hexagonal Na2ThF6 [P-62m], (10-10) facet, film thickness 5.2 Å by DFT-PBEsol => calculated band gap 6.3 eV
Nb4N5 [I4/m], (001) surface, 4.3 Å film by DFT-PBE => surface energy 1.2 J/m^2